Simulation summary

orthorhombic Hg₄Se₃S [Amm2, no. 38], pressure: 4 GPa by r2SCAN -> longest center-to-vertex distance in the S coordination polyhedron 2.585 Å, volume strain εV -7.407 %
monoclinic BiInS₂ [C2/m, no. 12], pressure: 2 GPa by PBEsol -> longest center-to-vertex distance in the S coordination polyhedron 2.738 Å, volume strain εV -3.478 %
monoclinic N₂S₃O₂ [C2/c, no. 15], pressure: 4 GPa by r²SCAN+D3(BJ) -> longest center-to-vertex distance in the S coordination polyhedron 1.628 Å, volume strain εV -16.30 %
orthorhombic Zn₅S₂Se₃ [Imm2, no. 44], under uniaxial strain of -2.4% in the [010] direction by r2SCAN -> longest center-to-vertex distance in the S coordination polyhedron 2.355 Å, mean strain normal to the load axis 0.692 %
Ag2AlAsS4 [P1] by PBEsol -> longest center-to-vertex distance in the S coordination polyhedron 2.646 Å
monoclinic Sb₂AsS₂ [C2/m, no. 12], pressure: 2 GPa by r²SCAN+D3(BJ) -> longest center-to-vertex distance in the S coordination polyhedron 2.687 Å, volume strain εV -5.252 %
orthorhombic copper(I) tetrathiophosphate [Pmn2₁, no. 31] by r2SCAN -> longest center-to-vertex distance in the S coordination polyhedron 2.323 Å
orthorhombic Ba₅SSe₄ [Immm, no. 71], under uniaxial strain of +2.4% in the [010] direction by r2SCAN -> longest center-to-vertex distance in the S coordination polyhedron 3.383 Å, mean strain normal to the load axis -0.322 %